Ga$_{4}$InAs$_{2}$Sb$_{3}$ in R3m, rhombohedral, -1.5% [0001] uniaxial strain
functional: r2SCAN
mean transverse normal strain: 0.304 %

Al$_{2}$Ga$_{3}$AsSb$_{4}$ in R3m, rhombohedral, -2.4% [0001] uniaxial strain
functional: r2SCAN
mean transverse normal strain: 0.516 %

Ga$_{2}$Au$_{2}$CaSr in P$\bar{3}$m1, trigonal, +0.75% [1$\bar{1}$00] uniaxial strain
functional: r2SCAN
mean transverse normal strain: -0.241 %

Ga$_{2}$In$_{2}$PAs$_{3}$ in P3m1, trigonal, +3.6% [0001] uniaxial strain
functional: r2SCAN
mean transverse normal strain: -0.620 %